We ran r2SCAN on r2SCAN+rVV10 geometries on a surface Si atom (bonded to 3 N, and to Co of the adsorbate; 0.2 Å below the adsorbate-free surface's top heavy atom) beside intact adsorbed dicobalt hexacarbonyl tert-butylacetylene on bare β-Si3N4(0001) (coverage 0.67 per nm²) (remark: the surface is metastable, as it has a lower form; partly dissociated, with a bond stretched by over 18%; at best metastable, as a reacted form is lower; a bond of the surface opens) and found that its Q_Bader of Si (ground state) is 2.33 e and its atoms-in-molecules (AIM) charge on Si with the core vacancy present and its charge counted is 2.02 e.

When ZrO2:(La,F) in the polar Pca2₁ phase, 6.25% cation-site La and 3.12% anion-site F (0 GPa, one Zr30La2O62F2 quasirandom supercell, spatially uniform +P to −P switching, cross-plane oxygen motion through Pbcm) is calculated with HSE06 on r2SCAN+rVV10 geometries (remark: not checked against measurements), the switching barrier E_b is 163.5 meV per formula unit.

We ran r2SCAN on HSE06 geometries on Li on C's site in C (Fd-3m) (charge +1, spin 1, about C3v symmetry) (remark: may be spin-contaminated) and found that its total net spin on carbon atoms is 1.79 electrons and its total net spin on lithium atoms is 0.21 electrons.

When a Si atom (bonded to 4 Si at 2.41 to 2.54 Å; 0.8 Å from the defect's centre; 4.0 Å into the Si from the interface) at a Si vacancy (charge -1; spin moment 1 μB; 4.6 Å into the Si from the interface) in a stack of HfO2-on-silicon system with (001) substrate orientation is calculated with PBEsol ΔSCF on HSE06 geometries (remark: atoms' shifts narrowly missed their lab check; one small model of the interface; atoms move off their sites; the frozen core made Si's shifts 12% too large in test molecules), the initial-state component of the Si 2p CLS vs. the same atom in the defect-free cell is 0.61 eV and the Si 2p ΔBE, final-state part (with defect minus without, same atom) is -0.24 eV.

When one impact of a neutral 35 eV Ar atom on Cl/Si(100) at a coverage of 10.2 atoms/nm² (starting from the clean p(2×2) buckled-dimer surface) (θ = 0°, impact point 0.1 Å from the uppermost Si atom, impact parameter 1.85 Å to an Cl at +1.0 Å and 0.10 Å to an Si at 0 Å relative to the top, T_s = 0 K) is calculated with r2SCAN molecular dynamics (remark: one trajectory, not a mean), the kinetic energy of the remaining atoms at the end of the simulation (671 fs) is 6.24 eV, the final potential energy gain after 671 fs is 10.46 eV and the energy dissipated by the damping representing the surrounding solid by the end of the 671 fs run is 14.51 eV.

We ran r2SCAN+rVV10 on the etch step (*O)3SiF + HF(g) → (*O)2SiF2 + *OH (HF breaking the Si-O back bond, with a neighbouring group of the surface as the proton's relay) on amorphous SiO2 with 1.4 free OH per nm² (at the Si that starts bonded to F at 1.58, O at 1.62, O at 1.64 and O at 1.66 Å, whose 1.62 Å bond breaks, 1.45 nm² cell) (remark: not checked against measurements; one patch of a glass that a learned potential made; one site of one small amorphous model; the surface is metastable, as it has a lower form) and found that its net energy change from non-interacting reactants to product at the preferred site among those tested is -2.01 eV.

When RuCl2(CO)3* + Si* → RuCl(CO)3* + SiCl* on Ru(0001) predosed to 12.6 Si per nm² (periodic surface cell of 1.59 square nanometres) is calculated with r2SCAN+rVV10//rev-vdW-DF2 (remark: the same calculation in rev-vdW-DF2 missed its lab check on clean surfaces' barriers; the surface itself rearranges; an adsorbed state may be short-lived; it may split as it lands; the layer has a lower arrangement that the search missed; the barrier may be far too high, as the path may not begin at the reactant's lowest pose; the search may have missed a lower arrangement of the layer), the activation barrier from reactants adsorbed at infinite separation is 1.21 eV.

When acid attack by aqueous H3O⁺ on the silicon nitride model cluster SiF3-N(SiH3)2 with hydrolysis of its Si–N bond (no extra explicit waters, [etchant] = 1 mol/L, by an associative mechanism) is calculated with ωB97M-V/SMD//B3LYP-D4 (remark: this method missed its lab check; with so few waters the barrier may be far off; ωB97M-V's Si-N barriers are far below those from measured etch rates), the ΔG‡ at 25 °C (maximum rise in G from the reactants or any prior minimum) is 93.8 kJ/mol, the common logarithm of the transition-state theory (TST) rate per bond per second in 1 molar etchant at 25 °C is -3.6 and the log_10 of the per-bond second-order Eyring rate constant (M⁻¹ s⁻¹) at 25 °C in the dilute limit is -3.6.

When Ge–Ge scission by HF in aqueous media (germanium modeled as the Ge(GeH3)(OH)F–GeH3 cluster) (microsolvated by 3 extra waters, 1 mol/L etchant, associative route) is calculated with PBE0-D3(BJ)/SMD//B3LYP-D4 (remark: this method missed its lab check), the G_rel of the reactant complex (RC) at 25 °C, with the infinitely separated reactants set to zero is 17.0 kJ/mol, the relative Gibbs energy of intermediate 1 (adduct, 25 °C, separated reactants = 0) is 36.0 kJ/mol, the G_rel of the second TS (Ge–Ge bond rupture, 25 °C, zero at the isolated reactants) is 140.8 kJ/mol, the ΔG(separated reactants → Int2) at 25 °C, with the bond cleaved and a new substituent on the central atom is 128.5 kJ/mol and the G_rel of the product complex (25 °C, reference: infinitely separated reactants) is 15.6 kJ/mol.

We ran HSE06 on r2SCAN geometries on C-site P at the C core of the 90° Lomer dislocation in SiC (F-43m) (Burgers vector 1/2⟨110⟩, line along ⟨110⟩, glide plane (001), core structure: 5/7 ring, one defect per 12.3 Å of line) (remark: the same calculation in r2SCAN missed its lab check in Si; the crystal between the cell's cores is strongly sheared) and found that its binding energy to the dislocation (positive = attractive) at a Fermi level 0.34 eV above the VBM is 1.41 eV and its binding energy to the dislocation (positive = attractive) at a Fermi level 2.18 eV above the VBM is 1.41 eV.

We ran ωB97M-V//ωB97X-D3(BJ) on the addition CrO2Cl2(g) + NH3(g) → Cr(NH2O)(OH)Cl2(g) (remark: spin-contaminated) and found that its Eckart tunnelling factor κ for the highest singlet-path TS at 100 °C is 3.8, its Eckart tunnelling factor κ for the highest singlet-path TS at 200 °C is 2.2, its Eckart tunnelling factor κ for the highest singlet-path TS at 300 °C is 1.7 and its Eckart tunnelling factor κ for the highest singlet-path TS at 400 °C is 1.4.

When amorphous In-Ga-O with In:Ga = 3:1 (in the absence of defects) is calculated with r2SCAN with semicore states (remark: such values missed their lab check, which had only other elements; a learned potential made the glass), the per-sample mean magnitude of the ¹¹⁵In nuclear quadrupole coupling constant C_Q, averaged across 8 quenched samples is 221 MHz, the ¹¹⁵In ⟨abs(C_Q)⟩ (min over 8 quenched cells) is 208 MHz, the highest per-sample mean magnitude of the ¹¹⁵In nuclear quadrupole coupling constant C_Q across 8 quenched samples is 236 MHz and the 1σ spread of the average magnitude of the ¹¹⁵In nuclear quadrupole coupling constant (C_Q) over 8 quenched structures is 11 MHz.